Calculated properties

Calculations on a neutral In-on-Al antisite in Al3InP4 (P-43m) (32-atom cell, from the pure elements) with PBE+D3(BJ) (remark: doubtful: it includes the strain energy of another functional's geometry) yield a formation energy of 0.84 eV.
With PBEsol, we obtain for N incorporated on the C sublattice (N_C) (site 3 of 5) in TaSi₄C₅ (R3m) (site fraction 1/20) a unit cell dimension a of 3.118 Å, a unit-cell edge length c of 39.22 Å, an average of the 4 shortest interatomic distances from the doping site of 1.935 Å and a per-atom volume change ΔV/V0 of -0.537 %.
With revPBE, we obtain for the (001) face of silver (Fm3̄m) (4.1 Å slab) an average DOS within approximately ±0.2 eV of the Fermi level of 0.342 states/eV per atom.
With PBEsol, we obtain for the (111) face of Ag₃Zn (Pm3̄m) (11.5 Å slab) a theoretical band-gap energy of 0.00 eV.
With PBEsol+D3(BJ), we obtain for the (001) face of face-centered cubic copper (5.5 Å slab) a vacuum work function of 4.38 eV. Experiment gives the (001) surface of Cu (Fm-3m) a work function of 4.59 eV (fcc, single crystal, (001) face).
Calculations on the (112̄0) face of ferroelectric lithium niobate (R3c) (7.7 Å slab) with PBEsol yield a surface energy σ of 1.23 J/m^2.
With r²SCAN, we obtain for HfZrTi₂NbN₅ (Imm2) an average nearest-neighbor distance around Zr (CN = 6) of 2.236 Å.
With HSE06@PBE, we obtain for the (110) face of cubic aluminum phosphide (7.7 Å slab) a conduction band minimum below the vacuum level of 4.16 eV.
Calculations on the (112̄0) face of NaAuTe (P6₃/mmc) (9.4 Å slab) with MS2 (remark: doubtful: it includes the strain energy of another functional's geometry) yield a surface energy σ of 0.19 J/m^2.
Calculations on PtPdSi (C2/m) with PBEsol yield an atomic volume of 15.2 Å³/atom.
With PBE, we obtain for the (100) face of MoCoNiCu (I4̄m2) (7.2 Å slab) a vacuum work function of 4.71 eV.
Calculations on Cd₃Zn₂S₂Se₃ (Cm) with PBE yield a hole effective mass (harmonic mean over directions) of 0.233 mₑ.
Calculations on a neutral Sb antisite on the Al site (Sb_Al) in zinc blende aluminum antimonide (Sb-rich limit, 54-atom supercell) with PBE+D4 (remark: doubtful: it includes the strain energy of another functional's geometry) yield a formation energy of 1.53 eV.
Calculations on a sheet of germanium monosulfide with PBE yield a unit cell dimension a of 3.632 Å, a b-axis lattice constant of 5.808 Å, a mean NN distance of 2.425 Å, a z_max − z_min of the atomic positions of 2.573 Å and an average nearest-neighbor distance around S (CN = 3) of 2.447 Å.
With PET-OMat-S+D3(BJ) (machine-learned potential), we obtain for In incorporated on the Pb sublattice (In_Pb) in 4H-lead iodide (P6₃mc) (site fraction 1/8) a substitutional energy of 0.82 eV.
With LDA, we obtain for the (112̄0) face of chromium monosilicide (P6₃/mmc) (4.2 Å slab) (remark: doubtful: it includes the strain energy of another functional's geometry) a surface energy σ of 1.25 J/m^2.